Calculated properties

MgO (Fm-3m), N on O's site next to Na on Mg's site, in its lowest form at each charge
functional: DFT-HSE06
remark: not checked against measurements
charge-state transition level (3+/0) referenced to the VBM: 0.79 eV
d(ET − EV)/dp, +3/0 level: -36 meV/GPa
∂(E_CBM − ε(+3/0))/∂P: 100 meV/GPa

otherwise H-covered Si(110), band of the Si-H stretch of SiH bonded to three Si (2 modes per cell) at the reacting site after the step Br* + H* → HBr(g) (at two bonded surface atoms (Ge-Br and Ge-H)), 1.3 nm² cell
functional: rev-vdW-DF2
remark: not checked against measurements; the product may have lower forms
out-of-plane IR intensity per cell: 25 km/mol

transition state for the gas-phase ligand-exchange reaction Mo(CH3)F5 + Al(CH3)3 → Mo(CH3)2F4 + Al(CH3)2F, along the singlet reaction coordinate
functional: ωB97X-V
breaking Mo–F bond length: 1.97 Å
bond order (Mayer) of the Mo–F bond undergoing cleavage: 0.53
breaking Al–C bond length: 2.02 Å
bond order (Mayer) of the Al–C bond undergoing cleavage: 0.85
incipient Mo–C bond distance: 3.16 Å
Mayer bond index for the forming Mo-C bond: 0.23

(0001)-oriented wurtzite-phase ZnO, surface-hydroxylated to 5.6 bridging OH groups/nm², Cl atom (bonded to Al, and to Zn of the surface; Cl-Al 2.46 Å, Cl-surface Zn 2.63 Å) of intact adsorbed AlCl3, surface coverage 0.92 nm⁻²
functional: r2SCAN ΔSCF on r2SCAN+rVV10 geometries
remark: its lab check passed, but had no case like this; the slab has an unscreened polarization field; partly dissociated, with a bond stretched by over 18%; the slab's own field lowers the top's lines by roughly 0.2 eV against the substrate's; at best metastable, as a reacted form is lower; a bond of the surface opens
Cl 2p3/2 binding energy (referenced to the vacuum level of the adsorbate-free surface, calibrated to one measured line): 201.35 eV

amorphous InGaZnO_x (In/Ga/Zn molar ratio 1/4/1), O atom (bonded to 1 In and 3 Ga; 2.77 Å from the defect) at an O vacancy holding two H (charge 0; as two H on metals; the missing O was bonded to 3 Ga and 1 Zn; nearest metals Ga at 1.7 Å, Ga at 2.0 Å, Ga at 2.4 Å, Zn at 2.7 Å and Ga at 3.5 Å)
functional: HSE06 on r2SCAN geometries
remark: such values missed their lab check; a learned potential made the glass
oxygen-17 quadrupolar coupling C_Q: 3.51 MHz

amorphous Nb2O5, reaction Nb-O + H2 → Nb-H + H-O of one molecule with one Nb-O bond, mean over 3 typical bonds
functional: rev-vdW-DF2 on r2SCAN+rVV10 geometries
remark: the same calculation in r2SCAN+rVV10 missed its lab check on reaction energies; a learned potential made the glass; the search is unsure in glasses with a metal; reducing the cations instead may be far more favourable; at some sites the attacked bond doesn't fully break
energy of reaction from the separated gas molecule and glass, negative when energetically favored: 1.14 eV

zinc-blende ZnS, Co_i center
functional: DFT-r2SCAN
remark: a lower state may be missing
m_loc(Co), q = 0, PAW-sphere projection: 1.09 μ_B

Si3N4 on the polar faces of Al0.25Ga0.75N, Al atom (bonded to 4 N at 1.88 to 1.91 Å; 4.5 Å from the defect's centre; 5.8 Å into the Al0.25Ga0.75N from the interface at the metal face (0001) of Al0.25Ga0.75N) at interstitial H (charge +1; 3.9 Å into the Al0.25Ga0.75N from the interface at the metal face (0001) of Al0.25Ga0.75N) in a stack
functional: r2SCAN ΔSCF on HSE06 geometries
remark: atoms' shifts narrowly missed their lab check; one small model of the interface; the frozen core made Al's shifts 12% off in test molecules
Al 2p BE shift vs. the same atom without the defect: 0.26 eV

rutile tin dioxide, F_O-N_O, charge +1, spin 1/2, about C2v symmetry, nucleus: O with 3 Sn at 2.05 to 2.09 Å, 2.9 Å from the atom with the most spin, mean of 4 alike
functional: DFT-HSE06
¹⁷O A-tensor eigenvalue of smallest magnitude: 0.28 MHz
¹⁷O HFC principal value Aii (second largest in magnitude): 0.77 MHz
largest-magnitude principal value of the ¹⁷O hyperfine tensor: -7.84 MHz
core-polarization contribution to the ¹⁷O isotropic hyperfine coupling constant: 1.83 MHz

bixbyite indium(III) oxide (Ia-3), Hg_In center, on In bonded to 6 O at 2.19 Å on average, magnetization 1 μB per cell at charge 0 and 0 μB per cell at charge -1
functional: DD-r2SCAN
remark: such values missed their lab check
Franck–Condon energy EFC in final charge state 0, from the ground-state geometry of initial charge state -1: 0.81 eV
Huang-Rhys parameter for charge state 0, from the relaxed geometry of charge state -1: 19
effective vibrational quantum ħΩ at charge 0 along the generalized coordinate Q between charge states 0 and -1: 36 meV
Franck–Condon energy EFC in final charge state -1, from the ground-state geometry of initial charge state 0: 0.94 eV
Huang-Rhys parameter for charge state -1, from the relaxed geometry of charge state 0: 24
effective vibrational quantum ħΩ at charge -1 along the generalized coordinate Q between charge states 0 and -1: 35 meV

cubic yttria, N_O-V_Y, charge +2, C1 symmetry, local vibrational mode: the 2nd highest of 3, an asymmetric O-N-O stretch
functional: HSE06 at r2SCAN's lattice
remark: its lab check passed, but had no case like this
harmonic frequency: 1338 cm⁻¹

cubic SrTiO3 (Pm-3m) with a 3.7% Zr fraction on the Ti sublattice (6.2×10²⁰ cm⁻³), periodic dopants in the neutral charge state, lattice vectors of the r2SCAN-relaxed undoped host, spin-orbit effects omitted
functional: LAK on r2SCAN geometries
remark: not checked against measurements; forms that distort the whole host were lower
conduction band velocity normalized to the undoped band's at the level one electron per dopant would reach (corrected for the dopant array's band folding): 1.01
unfolded conduction-band spectral weight at the Fermi level expected for one electron per dopant: 83 %
Zr-projected weight of the conduction band at the EF expected for one electron per dopant: 0.2 %
site-projected conduction-band weight (replaced atom, before doping, at the level reached with one electron per dopant): 3.6 %

IGZO (P2/m), V_O-V_O, Ga and Zn ordered in rows, charge +1, spin 1/2, on the O site with 3 In and 1 Zn at a mean 2.12 Å and the O site with 3 In and 1 Zn at a mean 2.12 Å, about C2h symmetry
functional: PBEsol on HSE06 geometries
remark: this charge is never the stable one
total spin population on the Ga atoms: 0.04 electrons
total spin population on the In atoms: 0.35 electrons
total spin population on the O atoms: 0.46 electrons
total spin population on the Zn atoms: 0.14 electrons

CH2N* → CH2* + N* on D0₂₃-ZrAl3(110), Al-terminated
functional: harmonic transition-state theory on r2SCAN+rVV10//rev-vdW-DF2
remark: the same calculation in rev-vdW-DF2 missed its lab check on barriers
decadic logarithm of the forward rate coefficient in s⁻¹ at 200 °C: -1.2
decadic logarithm of the forward rate coefficient in s⁻¹ at 300 °C: 1.3
decadic logarithm of the forward rate coefficient in s⁻¹ at 400 °C: 3.1
log10 of the reverse reaction rate per site in s⁻¹ at unit coverages and 300 °C: -5.9

PtAl2 (Fm-3m), fluorite-type structure, in tension along [211], other stresses relaxed
functional: RPBE
remark: past the first instability in r2SCAN
tensile stress (true) at 7.5% extension: 6.62 GPa
tensile stress (true) at 7.8% extension: 6.68 GPa
tensile stress (true) at 8.8% extension: 6.43 GPa
tensile stress (true) at 10% extension: 4.09 GPa

molybdenum monocarbide (P-6m2), Pd hopping between interstitial positions
functional: DFT-r2SCAN
remark: not checked against measurements
barrier to migration parallel to the (001) plane: 1.71 eV
3D migration barrier: 3.00 eV
solution energy at the highest saddle point, relative to bulk Pd: 11.26 eV
energy of the true interstitial relative to the lowest-energy configuration, in which it occupies a host site: 0.98 eV
interstitial migration energy Em along a path that never takes a substitutional site: 2.43 eV

wurtzite gallium nitride (P6_3mc), S_N-V_N, charge +1, spin 1/2, about C1 symmetry, nucleus: Ga with 2 N at 1.95 Å, 1 S at 2.34 Å and 1 Ga at 2.62 Å, 3.16 Å from the atom with the most spin
functional: DD-PBE0 on HSE06 geometries
remark: the isotropic part lacks core polarization
isotropic hyperfine parameter a(⁶⁹Ga): 927 MHz
anisotropic part (A∥ − a_iso)/2 of the ⁶⁹Ga hyperfine interaction: 39.0 MHz

monoclinic hafnia (P2_1/c), Ba_Hf-Ba_Hf, charge -1, spin 1/2, about C1 symmetry, nucleus: O with 1 O at 2.01 Å and 3 Hf at 2.07 to 2.28 Å, 2.01 Å from the atom with the most spin
functional: DD-PBE0 on HSE06 geometries
remark: this charge is never the stable one
¹⁷O isotropic hyperfine coupling constant: -91.1 MHz
anisotropic ¹⁷O hyperfine coupling constant b (A∥ = a + 2b): -70.3 MHz
oxygen-17 quadrupole coupling constant (QCC): -6.35 MHz
spin density integrated over the atom's Voronoi cell: 0.432 electrons

amorphous InGaZnO_x (In/Ga/Zn molar ratio 1/3/6), Zn atom (bonded to 3 O; to 4 O without the defect; 2.40 Å from the defect) at an O vacancy (charge 0; the missing O was bonded to 2 Ga and 1 Zn; nearest metals Ga at 1.5 Å, Ga at 1.6 Å, Zn at 2.4 Å, Ga at 3.3 Å and Zn at 3.5 Å)
functional: LAK on r2SCAN geometries
remark: such values missed their lab check; a learned potential made the glass
⁶⁷Zn quadrupole coupling C_Q (eQV_zz/h): 55.3 MHz

Cl_O in amorphous In-Ga-Zn-O (In:Ga:Zn = 3:1:1), EF at CBM, vs. ½Cl2 and ½O2, original O-site coordination: 1 Ga (1.83 Å) + 2 In (2.07, 2.20 Å)
functional: DFT-r2SCAN
remark: a learned potential made the glass; not checked against measurements; one site in one model; includes a lasting rearrangement of the glass
E_form, charge state +1: 0.60 eV

gas-phase oxidative addition Ru(PhEt) + CH4 → RuH(PhEt)(CH3), PhEt: ethylbenzene
functional: ωB97M-V on a saddle from the learned potential OrbMol-v2
remark: not checked against measurements; DFT didn't confirm this saddle
electronic energy of the transition state for step 1 of 2 on the singlet pathway relative to the separated reactants: 92.2 kJ/mol
electronic energy of the transition state for step 2 of 2 on the singlet pathway relative to the separated reactants: 25.5 kJ/mol

Os2Al3 (I4/mmm), isolated [100] nanowire with a diameter of 1.06 nm, made, modeled as a periodic Al12Os8 cell of 20 atoms
functional: PBEsol on rescaled r2SCAN geometries
remark: functionals differ widely on its moments
largest local magnetic moment on any atom: 0.34 μ_B
lowest site magnetic moment (largest moment taken as positive): 0.00 μ_B
signed sum of atomic magnetic moments in the 20-atom cell: 0.59 μ_B

polar orthorhombic (Pca21) HfO2 with Al on 12.5% of the cation sites and W on 6.25% of the cation sites, stress-free, one quasi-random Hf26Al4W2O64 cell, uniform polarization reversal with oxygen crossing the cation planes, through Pbcm
functional: DFT (LDA)
remark: the same calculation in r2SCAN+rVV10 missed its lab check; real films switch at far lower fields
intrinsic Ec from the steepest slope of the path (forward): 17.1 MV/cm
intrinsic coercive field for backward switching, from the steepest slope of the energy path: 15.6 MV/cm

α-quartz SiO2 (P3221), Sn on Si's site next to interstitial Na, charge 0, spin 1/2, about C1 symmetry, nucleus: O with 1 Si at 1.59 Å, 1 Sn at 2.03 Å and 1 Na at 2.34 Å, 2.03 Å from the atom with the most spin
functional: DFT-HSE06
¹⁷O isotropic hyperfine coupling constant: -13.5 MHz
anisotropic ¹⁷O hyperfine coupling constant b (A∥ = a + 2b): -3.58 MHz
oxygen-17 quadrupole coupling constant (QCC): -4.57 MHz
asymmetry parameter η: 0.76
spin density integrated over the atom's Voronoi cell: 0.020 electrons
integrated s spin density inside the atomic PAW sphere: 0.002 electrons